DFT results

1. 4H-SiC (P63mc), interstitial Ti, 4H polytype, charge +2, 2 unpaired electrons, no free-carrier scattering, 1e20 defects/cm³, averaged over directions: r2SCAN + T-matrix and Boltzmann transport (remark: this method missed its lab check on dopants that give free carriers; the defect's scattering is probably a little low; leaves out scattering by the defect's spin or reorientation) lattice thermal conductivity κ_L at 300 K with the defect modeled as a massless force-constant perturbation 274 W/(m·K)